Computed values

BiCl3, sheet, -1.6% uniaxial strain in its plane, at right angles to a shortest lattice vector by DFT-LDA -> electron affinity 4.5 eV
VC₂ (P6/mmm, no. 191), using the VB₂ cell parameters by DFT (r2SCAN) -> net moment 0.3 μB per atom